Calculated properties

r²SCAN+D3(BJ) gives a neutral S vacancy (next to 3 Hf) in HfPt2S2Se4 [P3m1] (36-atom cell, from the pure elements) a formation energy of 4.75 eV.
MACE-MPA-0 (machine-learned potential) predicts that a neutral H interstitial in CaYPd5Ge2 [P4/mmm] (36-atom cell, from the pure elements) has a formation energy of -0.01 eV.
hybrid DFT (HSE06) gives a neutral Cu antisite on the Hf site (Cu_Hf) (14-fold site) in tetragonal Hf4CuZn3 [P4/mmm, tetragonal] (32-atom supercell, referenced to the pure elements) (remark: doubtful: it includes the strain energy of another functional's geometry) a formation energy of 0.49 eV.
DFT (PBEsol) predicts that a neutral Cr monovacancy (V_Cr) in hexagonal Ta6CrAlC4 [P-6m2, hexagonal] (48-atom supercell, referenced to the pure elements) has a formation energy of 1.13 eV.
DFT (r2SCAN) predicts that a neutral Ni vacancy in NbNiSn [P63/mmc] (36-atom cell, from the pure elements) has a formation energy of 0.64 eV.
DFT (PBEsol) predicts that a neutral Pd monovacancy (V_Pd) in tetragonal Cs2PdH2 [I4/mmm, tetragonal] (25-atom supercell, referenced to the pure elements) has a formation energy of 0.85 eV.
hybrid DFT (HSE06) predicts that a neutral Au monovacancy (V_Au) in trigonal Mg4Au2Ag3 [P-3m1, trigonal] (36-atom supercell, referenced to the pure elements) (remark: doubtful: it includes the strain energy of another functional's geometry) has a formation energy of 1.59 eV.
DFT (r2SCAN) gives a neutral In monovacancy (V_In) (site 1 of 2) in monoclinic In2GaAl4P7 [Cm, monoclinic] (28-atom supercell, referenced to the pure elements) (remark: doubtful) a formation energy of 4.55 eV.
AM05 gives a neutral Sn monovacancy (V_Sn) in orthorhombic Pb3SnSSe3 [Amm2, orthorhombic] (32-atom supercell, referenced to the pure elements) (remark: doubtful: it includes the strain energy of another functional's geometry) a formation energy of 1.68 eV.
r²SCAN+SOC predicts that a neutral Pd vacancy in Y4Rh3Pd [P4/mmm] (32-atom cell, from the pure elements) (remark: doubtful: it includes the strain energy of another functional's geometry) has a formation energy of 1.72 eV.
PET-OMat-S (machine-learned potential) gives a neutral N monovacancy (V_N) (next to 1 Ga and 3 In) in hexagonal InGaAlN3 [P6_3mc, hexagonal] (48-atom supercell, referenced to the pure elements) a formation energy of 0.71 eV.
DFT (r2SCAN) gives a neutral Ni vacancy in NiSi2 [I4/mmm] (under -0.75% of biaxial strain in the (001) plane, 24-atom cell, Ni-rich) (remark: doubtful: it includes the strain energy of another functional's geometry) a formation energy of 2.50 eV.
SevenNet-l3i5 (machine-learned potential) predicts that a neutral Ba monovacancy (V_Ba) in tetragonal BaPt2Al2 [P4/nmm, tetragonal] (30-atom supercell, referenced to the pure elements) has a formation energy of 2.41 eV.
DFT (r2SCAN) gives a neutral Ga antisite on the Au site (Ga_Au) in rhombohedral LaAuGa2 [R-3m, rhombohedral] (32-atom supercell, referenced to the pure elements) a formation energy of 0.42 eV.
hybrid DFT (HSE06) gives a neutral Ir vacancy in La2Ir2Ni [C2/m] (30-atom cell, from the pure elements) (remark: doubtful: it includes the strain energy of another functional's geometry) a formation energy of 1.99 eV.
MACE-MPA-0 (machine-learned potential) gives a neutral vanadium monovacancy (v_V) (next to 5 Al, 4 Co and 5 V) in tetragonal V2CoAl [I4/mmm, tetragonal] (32-atom supercell, referenced to the pure elements) a formation energy of 2.66 eV.
hybrid DFT (HSE06) gives a neutral Al monovacancy (V_Al) in orthorhombic InAlBSb3 [Imm2, orthorhombic] (30-atom supercell, referenced to the pure elements) (remark: doubtful: it includes the strain energy of another functional's geometry) a formation energy of 2.15 eV.
r²SCAN+rVV10 gives the neutral He interstitial (He_i) in cubic LiTl2FeF6 [Fm-3m, cubic] (30-atom supercell, referenced to the pure elements) (remark: doubtful: it includes the strain energy of another functional's geometry) a formation energy of 0.92 eV.
hybrid DFT (HSE06) gives a neutral Zn monovacancy (V_Zn) (next to 8 Sc and 6 Zn) in rhombohedral Sc4Zn3Si [R-3m, rhombohedral] (32-atom supercell, referenced to the pure elements) (remark: doubtful: it includes the strain energy of another functional's geometry) a formation energy of 2.11 eV.
PET-OMat-S (machine-learned potential) predicts that a neutral S interstitial (S_i) in trigonal ZrMoS4 [P-3m1, trigonal] (48-atom supercell, referenced to the pure elements) (remark: doubtful: it includes the strain energy of another functional's geometry) has a formation energy of 1.54 eV.
DFT (PBEsol) predicts that a neutral Ca-on-Mg antisite (site 3 of 3) in CaMg5Sc4 [P4/mmm] (40-atom cell, from the pure elements) has a formation energy of 1.00 eV.
hybrid DFT (HSE06) gives a neutral Zr interstitial (Zr_i) in tetragonal Zr2NiAl8 [P4/mmm, tetragonal] (44-atom supercell, referenced to the pure elements) (remark: doubtful: it includes the strain energy of another functional's geometry) a formation energy of 0.13 eV.
DFT (PBEsol) gives a neutral Mg monovacancy (V_Mg) in triclinic Mg2Pt3Pd8 [P-1, triclinic] (26-atom supercell, referenced to the pure elements) a formation energy of 3.45 eV.
SevenNet-0 (machine-learned potential) predicts that a neutral As antisite on the Te site (As_Te) (site 2 of 2) in rhombohedral La8AsP3Te4 [R-3m, rhombohedral] (32-atom supercell, referenced to the pure elements) has a formation energy of 0.40 eV.